formula  symmetry  theory  result
CsCo2RhCl8  R-3  r2SCAN+U+rVV10  Curie temperature 2.5 K; mean-field estimate of the ordering temperature 3.7 K; Curie-Weiss temperature θCW 3.7 K; width of the magnon spectrum 1.4 meV
Co1 Cu1 Ge1 Ni1  F-43m  r²SCAN  mean Bader effective charge QB of Co 0.07 e; mean Bader effective charge QB of Ni -0.15 e; mean Bader effective charge QB of Cu 0.06 e; mean Bader effective charge QB of Ge 0.03 e
In1 Mo1 O6 Sr2  I4/mmm  r2SCAN+U  ⟨V_Bader⟩(Sr) 17.0 Å³; ⟨V_Bader⟩(In) 10.5 Å³; ⟨V_Bader⟩(Mo) 8.9 Å³; ⟨V_Bader⟩(O) 13.5 Å³
Ba4 Br10 Pb1  Immm  r2SCAN+rVV10  ⟨V_Bader⟩(Ba) 27.5 Å³; ⟨V_Bader⟩(Pb) 25.6 Å³; ⟨V_Bader⟩(Br) 38.9 Å³